DFT results

Q: What does PET-OMat-S (machine-learned potential) give for TiNi₆Ge (P4/mmm) (remark: without LO-TO splitting)?
A: The maximum zone-center phonon frequency (no LO-TO splitting) is 279 cm-1.

Task: estimate the SevenNet-0 (machine-learned potential) result for Mg4RhHg2Ag (R-3m) (remark: without LO-TO splitting).
Answer: maximum zone-center phonon frequency (no LO-TO splitting) 225 cm-1

Task: estimate the PBEsol result for ZnSiO3 (Ibam) (-1% uniaxial strain along [001]) (remark: without LO-TO splitting).
Answer: maximum zone-center phonon frequency (no LO-TO splitting) 1116 cm-1

Task: estimate the SevenNet-0 (machine-learned potential) result for Ti₃PbO (Pm3̄m) (remark: without LO-TO splitting).
Answer: maximum zone-center phonon frequency (no LO-TO splitting) 370 cm-1

Task: estimate the rVV10 result for C₈H₈OSe₂ (P1̄) (remark: without LO-TO splitting).
Answer: maximum zone-center phonon frequency (no LO-TO splitting) 3052 cm-1

Q: What does LDA give for Cs2CuAuC4 (P4/mmm) (remark: without LO-TO splitting)?
A: The maximum zone-center phonon frequency (no LO-TO splitting) is 2009 cm-1.

Task: estimate the PBEsol result for Co₂GaGe (Fm3̄m) (remark: without LO-TO splitting).
Answer: maximum zone-center phonon frequency (no LO-TO splitting) 221 cm-1

Task: estimate the rVV10 result for C₂₆H₁₇F₂NO₄ (P1̄) (remark: without LO-TO splitting).
Answer: maximum zone-center phonon frequency (no LO-TO splitting) 3148 cm-1